## ScAlN2 [P4/mmm, tetragonal], +1.6% equibiaxial strain in (100), other strain components zero
r²SCAN+D3(BJ) results
calculated energy band gap: 1.10 eV

## Ga3SbN4 [Cm, monoclinic]
r²SCAN results
calculated smallest valence-to-conduction band gap at the same k-point: 1.484 eV

## InGa3Al2N6 [Cm, monoclinic]
MACE-MPA-0 (machine-learned potential) results
remark: without LO-TO splitting
top zone-centre optical mode: 730 cm-1

## CdHgCu2S4 [P3m1, trigonal]
optB88-vdW results
calculated energy band gap: 0.00 eV

## PbSn9 [C2, monoclinic], under 2 GPa pressure
PET-OMat-S (machine-learned potential) results
average volume per atom: 27.8 A^3/atom

## V4CN3 [P3m1, trigonal], under 3 GPa pressure
r²SCAN results
average volume per atom: 10.7 A^3/atom

## Hf3Ti3C4 [P3m1, trigonal], under 12 GPa pressure
PBEsol results
density of states N(E) averaged over approximately E_F ± 0.2 eV: 0.392 states/eV per atom

## ScAl3C3 [P63/mmc], -1% uniaxial strain along [0001]
HSE03 results
remark: doubtful: the step to a band edge, which was taken from another method's bands, may not hold here
calculated smallest valence-to-conduction band gap at the same k-point: 2.171 eV